At the r²SCAN level, Ca₂CuTeO₆ (P2₁/c) shows a lead of the best altermagnetic order over the best other of -1.5 meV per magnetic atom.

According to r2SCAN+U, CuSO₄ (C2/c) has a lead of the best altermagnetic order over the best other of -1.5 meV per magnetic atom.

According to r2SCAN+U, CuTiO₃ (Cc) has a lead of the best altermagnetic order over the best other of -2.6 meV per magnetic atom.

According to r²SCAN, Pr2CoNiC2 (I41/amd) has a lead of the best altermagnetic order over the best other of -16.5 meV per magnetic atom.

At the r2SCAN+U level, AgMo₂O₂(PO₄)(P₂O₇) (P2₁/c) shows a lead of the best altermagnetic order over the best other of -0.3 meV per magnetic atom.

At the r²SCAN level, Sr₃BiMn₂Ti₂O₁₂ (Cc) shows a lead of the best altermagnetic order over the best other of -62.4 meV per magnetic atom.

According to r2SCAN+U, NiMn₂O₆ (P4₂/mnm) has a lead of the best altermagnetic order over the best other of -5.8 meV per magnetic atom.

At the r²SCAN level, MnFeAs (Cmc2₁) shows a lead of the best altermagnetic order over the best other of 0.0 meV per magnetic atom.

At the r²SCAN level, CrVBO₅ (C2/c) shows a lead of the best altermagnetic order over the best other of -5.5 meV per magnetic atom.

According to r²SCAN, MnFeB (Ima2) has a lead of the best altermagnetic order over the best other of -188.0 meV per magnetic atom.

At the r2SCAN+U level, Mn₂CrO₆ (P4₂/mnm) shows a lead of the best altermagnetic order over the best other of -4.8 meV per magnetic atom.

At the r2SCAN+U level, CuMnBO₃ (P1) shows a lead of the best altermagnetic order over the best other of -0.9 meV per magnetic atom.

According to r2SCAN+U, CuCrO₄ (C2/c) has a lead of the best altermagnetic order over the best other of -2.6 meV per magnetic atom.

At the r²SCAN level, Fe₂GeAs (P6̄m2) shows a lead of the best altermagnetic order over the best other of -190.1 meV per magnetic atom.

According to r2SCAN+U, Mg₃Ti₃O₈ (C2/m) has a lead of the best altermagnetic order over the best other of -11.4 meV per magnetic atom.

At the r²SCAN level, MnTiO4 (I41md) shows a lead of the best altermagnetic order over the best other of -7.2 meV per magnetic atom.

According to r2SCAN+U, CuAl₂O₄ (P4₂/mcm) has a lead of the best altermagnetic order over the best other of -0.4 meV per magnetic atom.

According to r²SCAN, Mn₂Pd₆B (P4/mmm) has a lead of the best altermagnetic order over the best other of -40.8 meV per magnetic atom.

According to r²SCAN, Mn2Pd2B (P4/mmm) has a lead of the best altermagnetic order over the best other of -153.8 meV per magnetic atom.

At the r²SCAN level, Ba₃Ir₂O₉ (R3̄c) shows a lead of the best altermagnetic order over the best other of -42.7 meV per magnetic atom.

According to r²SCAN, CrGeO₃(OH) (Cc) has a lead of the best altermagnetic order over the best other of -2.3 meV per magnetic atom.

According to r2SCAN+U, double perovskite La₂NiIrO₆ has a lead of the best altermagnetic order over the best other of -4.5 meV per magnetic atom.

According to r2SCAN+U, TiTcO₄ (P2₁/c) has a lead of the best altermagnetic order over the best other of -10.0 meV per magnetic atom.

At the r2SCAN+U+rVV10 level, MoBr₂F (C2/c) shows a lead of the best altermagnetic order over the best other of -14.9 meV per magnetic atom.